Simulation summary

At the r2SCAN+rVV10 level, Cu on Mo's site in free-standing monolayer 2H-MoSe2 (remark: a lower bound, as the guest's own compounds aren't counted; not checked against measurements) shows a formation energy at q = 0 under molybdenum-rich conditions with face-centered cubic copper as the Cu source of 4.87 eV and a formation energy at q = 0 under selenium-rich conditions with face-centered cubic copper as the Cu source of 2.83 eV.
According to r2SCAN+rVV10, an interstitial S atom inside a free-standing 2H-MoS$_2$ monolayer at −2% biaxial strain (remark: the same atoms are lower as another defect; not checked against measurements) has a formation energy of the neutral defect relative to α-S of 7.34 eV, a zero-charge formation energy in Mo-rich growth conditions of 8.70 eV and a zero-charge formation energy in S-rich growth conditions of 7.34 eV.
According to HSE06 hybrid DFT, freestanding monolayer 2H-MoTe$_2$ with O$_2$ at the Te site (remark: not checked against measurements) has a formation enthalpy of the neutral defect with respect to O$_2$(g) and Te(s) of -1.67 eV.
According to HSE06 hybrid DFT, O on Se's site beside O on Se's site in the same plane in free-standing monolayer 2H-WSe2 (remark: not checked against measurements) has a formation enthalpy of the neutral defect with respect to O$_2$(g) and Se(s) of -2.67 eV.
According to r2SCAN+rVV10, a single Ru atom adsorbed on a suspended 2H-WS$_2$ monolayer (remark: not checked against measurements) has a neutral formation energy referenced to hcp Ru of 4.14 eV.
According to HSE06 hybrid DFT, Ga on B's site in free-standing monolayer h-BN (remark: depends on the cell's size; not checked against measurements) has a formation energy of the neutral defect relative to solid Ga and α-B of 4.32 eV.
At the r2SCAN+rVV10 level, an adatom of H on free-standing monolayer 2H-WTe2 (remark: the same atoms are lower as another defect; not checked against measurements) shows a formation energy for charge state q = 0, with H$_2$ gas as the source of 1.71 eV.
At the HSE06 hybrid DFT level, Se-site N in free-standing 1T-PtSe$_2$ single layer (remark: a hybrid suits the metal reservoir poorly; not checked against measurements) shows a formation enthalpy of the neutral defect with respect to N$_2$(g) and Se(s) of 3.64 eV.
At the HSE06 hybrid DFT level, Hf-site Mn in free-standing 1T-HfS$_2$ single layer (remark: a hybrid suits the metal reservoir poorly; not checked against measurements) shows a formation energy when neutral (from α-Mn and hcp Hf) of 3.81 eV.
According to rev-vdW-DF2, Sn on In's site beside a vacancy of Se in free-standing monolayer InSe (remark: not checked against measurements) has a formation energy when neutral (from α-Sn, solid In and solid Se) of 2.47 eV.